First-principles data

Ca4ZnCu5Ga2 (space group Amm2) by HSE06 => theoretical band gap 0.0 eV
FeGa4Al (space group I4/mcm), +3% uniaxial strain along [110], other dimensions held by r2SCAN => magnetic moment 0.3 μB per atom
Sc3Ti5P8 (space group R-3m) by SOGGA => density of states within about 0.4 eV of the Fermi level 0.487 states/eV per atom
Sc2Ti2O7 (space group Fd-3m), under 16 GPa pressure by DD-r²SCANH => theoretical band gap 4.2 eV